Formula; Case; Theory; Remark; Result
WF6/β-Si3N4(0001) with 6.0 NH2 and 6.0 NH per nm²; undissociated, 0.67 molecules/nm²; ωB97M-V//r2SCAN+rVV10; not checked against measurements; adsorption energy (negative if bound) -1.01 eV
BH3 adsorbed on Mo(110) precovered with 6.2 Br per nm²; 1.12 nm² cell; rev-vdW-DF2; this method missed its lab check on clean surfaces; "adsorption energy (negative if bound) -2.31 eV; change in adsorption energy from the clean surface (positive if weaker) 0.66 eV"
Ru(C2H5)Cp(CO)2 adsorbed on Ru(0001) precovered with 10.1 H per nm²; 1.59 nm² cell; rev-vdW-DF2; "this method missed its lab check on clean surfaces; the search may have missed a lower arrangement of the layer"; "adsorption energy (negative if bound) -2.46 eV; change in adsorption energy from the clean surface (positive if weaker) 0.35 eV"
InMe3 adsorbed on amorphous HfO2 with 6.7 F per nm²; coverage 0.84 per nm², intact; rev-vdW-DF2//r2SCAN+rVV10; "not checked against measurements; one small patch, and a learned potential made the glass; the surface is metastable, as it has a lower form"; adsorption energy (negative if bound) -0.95 eV
Ni(111) with adsorbed Al(CH3)Cl2; -; r2SCAN+rVV10//rev-vdW-DF2; "the same calculation in rev-vdW-DF2 missed its lab check; a bond is so stretched that an adsorbate may be little more than its pieces; some starts fell apart, so it may be short-lived"; "adsorption energy (negative if bound) -2.18 eV; formation energy (against Al(s), CH4(g), HCl(g) and H2(g)) -3.73 eV"
Si3H8 adsorbed on I-precovered (6.5 nm⁻²) Si-terminated TaSi2(10-12); slab area 1.53 × 10⁻¹⁴ cm² per cell; optB88-vdW//rev-vdW-DF2; "the same calculation in rev-vdW-DF2 missed its lab check on clean surfaces; the surface itself rearranges; an adsorbed state may be short-lived; it may split as it lands; the search may have missed a lower arrangement of the layer"; adsorption energy (negative if bound) -0.57 eV
AlH3 adsorbed on Al/Sc-terminated Al3Sc(111); -; RPBE//rev-vdW-DF2; "the same calculation in rev-vdW-DF2 missed its lab check; some starts fell apart, so it may be short-lived"; "adsorption energy (negative if bound) -1.43 eV; formation energy (against Al(s) and H2(g)) -0.13 eV"
MoCl5 adsorbed on diamond(100)-(2×1) with one H on each dimer atom; undissociated, 0.99 molecules/nm²; r2SCAN+rVV10; "not checked against measurements; the gap nearly closes, so it's sensitive to the cell and method"; adsorption energy (negative if bound) -0.75 eV
H2 adsorbed on the clean p(2×2) Si0.5Ge0.5(100) surface with buckled dimers; undissociated, 0.82 molecules/nm²; ωB97M-V//r2SCAN+rVV10; "the same calculation in r2SCAN+rVV10 missed its lab check; one random arrangement of the alloy"; adsorption energy (negative if bound) -0.09 eV
fluorinated α-Al2O3(0001) (15.3 bridging F/nm²) with adsorbed HF; undissociated, 0.73 molecules/nm²; rev-vdW-DF2//r2SCAN+rVV10; not checked against measurements; adsorption energy (negative if bound) -0.12 eV
CoCp(CO)2 adsorbed on hydroxylated monoclinic ZrO2(-111), with 4.5 bridging OH per nm²; undissociated, 0.75 molecules/nm²; RPBE-D3//r2SCAN+rVV10; not checked against measurements; adsorption energy (negative if bound) -0.69 eV
N,N'-dimethyl-2,4-pentanediimine (enamine) adsorbed on bare Cu(111); undissociated, 1.14 molecules/nm²; vdW-DF2; the same calculation in r2SCAN+rVV10 missed its lab check; adsorption energy (negative if bound) -0.83 eV
adsorbed SiF3CH3 on the Ni-terminated (100) surface of δ-Ni2Si (axis convention b < a < c); -; RPBE//rev-vdW-DF2; the same calculation in rev-vdW-DF2 missed its lab check; "adsorption energy (negative if bound) 0.15 eV; formation energy (against CH4(g), SiH4(g), HF(g) and H2(g)) -3.23 eV"
Ir(111) with adsorbed IrF4; -; RPBE//rev-vdW-DF2; the same calculation in rev-vdW-DF2 missed its lab check; "adsorption energy (negative if bound) -1.31 eV; formation energy (against Ir(s), HF(g) and H2(g)) 3.05 eV"
MoO2Cl2 adsorbed on the clean C54 TiSi2(001) surface; undissociated, 0.64 molecules/nm²; r2SCAN+rVV10; "not checked against measurements; partly dissociated, with a bond stretched by over 18%; the thin slab distorts; the surface is metastable, as it has a lower form; at best metastable, as a reacted form is lower in r2SCAN+rVV10"; adsorption energy (negative if bound) -5.53 eV
(3-aminopropyl)triethoxysilane adsorbed on α-cristobalite SiO2(101) with 4.9 single silanols per nm²; undissociated, 0.61 molecules/nm²; RPBE-D3//r2SCAN+rVV10; the same calculation in r2SCAN+rVV10 missed its lab check; adsorption energy (negative if bound) -1.50 eV
atomic F adsorbed on fluorinated anatase TiO2(001), with 4.7 terminal F per nm²; coverage 0.78 per nm²; ωB97M-V//r2SCAN+rVV10; "not checked against measurements; distant slab atoms move, so it may depend on the cell's size; the real surface's reconstruction is left out"; "adsorption energy (negative if bound) -1.78 eV; adsorption energy (against half a free F2 molecule) -0.97 eV"
H2O on the GaN(10-10) surface, terminated by F on the outermost Ga and H on the outermost N, one per atom; undissociated, 1.01 molecules/nm²; rev-vdW-DF2//r2SCAN+rVV10; not checked against measurements; adsorption energy (negative if bound) -0.64 eV
CoCp(CO)2 adsorbed on bare Si(100), with buckled dimers (p(2×2)); undissociated, 0.85 molecules/nm²; RPBE-D3//r2SCAN+rVV10; "the same calculation in r2SCAN+rVV10 missed its lab check; partly dissociated, with a bond stretched by over 18%"; adsorption energy (negative if bound) -1.68 eV
W(110) with adsorbed WCl4; -; r2SCAN+rVV10//rev-vdW-DF2; the same calculation in rev-vdW-DF2 missed its lab check; "adsorption energy (negative if bound) -5.60 eV; formation energy (against W(s), HCl(g) and H2(g)) -5.68 eV"
SiF2I2(ads) on NiSi(111) with Ni/Si termination; -; r2SCAN+rVV10//rev-vdW-DF2; the same calculation in rev-vdW-DF2 missed its lab check; "adsorption energy (negative if bound) -0.62 eV; formation energy (against HF(g), SiH4(g), HI(g) and H2(g)) -4.61 eV"
SiHMe3 adsorbed on bare amorphous InGaZnO4; undissociated, 0.86 molecules/nm²; r2SCAN+rVV10; "not checked against measurements; one small patch, and a learned potential made the glass; at best metastable, as a reacted form is lower in r2SCAN+rVV10"; adsorption energy (negative if bound) -1.10 eV
EtOH adsorbed on hydroxylated β-Ga2O3(010), with 5.8 terminal OH and 5.8 bridging OH per nm²; undissociated, 0.73 molecules/nm²; ωB97M-V//r2SCAN+rVV10; not checked against measurements; adsorption energy (negative if bound) -1.09 eV
adsorbed H2Se on clean CoSi2(111) with a Si–Co–Si triple layer as the outermost layer; undissociated, 0.91 molecules/nm²; RPBE; "not checked against measurements; at best metastable, as a reacted form is lower in r2SCAN+rVV10"; adsorption energy (negative if bound) -0.25 eV
AsH3 adsorbed on the clean Co(0001) surface; undissociated, 1.19 molecules/nm²; r2SCAN+rVV10; "this method missed its lab check; at best metastable, as a reacted form is lower in r2SCAN+rVV10"; adsorption energy (negative if bound) -1.07 eV
surface-bound SiH3Cl on silicon-terminated tetragonal MoSi2(112); -; RPBE//rev-vdW-DF2; the same calculation in rev-vdW-DF2 missed its lab check; "adsorption energy (negative if bound) 0.14 eV; formation energy (against SiH4(g), HCl(g) and H2(g)) -0.54 eV"
adsorbed C2H2 on the Si-terminated (011) facet of PtSi (axes chosen so that b < a < c); -; r2SCAN+rVV10//rev-vdW-DF2; the same calculation in rev-vdW-DF2 missed its lab check; "adsorption energy (negative if bound) -2.59 eV; formation energy (against CH4(g) and H2(g)) 2.32 eV"
CH3NCH2 adspecies on the Si termination of NbSi2(10-12); -; r2SCAN+rVV10//rev-vdW-DF2; the same calculation in rev-vdW-DF2 missed its lab check; "adsorption energy (negative if bound) -1.97 eV; formation energy (against CH4(g), NH3(g) and H2(g)) 1.52 eV"
AlMe3 adsorbed on fluorinated bixbyite In2O3(111), with 3.4 bridging F per nm²; undissociated, 0.56 molecules/nm²; HSE06-D3//r2SCAN+rVV10; "not checked against measurements; counts from the monomer, though the vapour can be largely dimers; at best metastable, as a reacted form is lower in r2SCAN+rVV10"; adsorption energy (negative if bound) -2.09 eV
MeSH adsorbed on bare Rh(111); undissociated, 1.01 molecules/nm²; RPBE; "the same calculation in r2SCAN+rVV10 missed its lab check; at best metastable, as a reacted form is lower in r2SCAN+rVV10"; adsorption energy (negative if bound) -0.65 eV
BCl3 adsorbed on bare AlN(10-10); coverage 1.08 per nm², intact; rev-vdW-DF2//r2SCAN+rVV10; "not checked against measurements; at best metastable, as a reacted form is lower in r2SCAN+rVV10"; adsorption energy (negative if bound) -0.63 eV
Zr(NMe2)4 adsorbed on bare InP(110); undissociated, 0.68 molecules/nm²; rev-vdW-DF2//r2SCAN+rVV10; the same calculation in r2SCAN+rVV10 missed its lab check; adsorption energy (negative if bound) -1.77 eV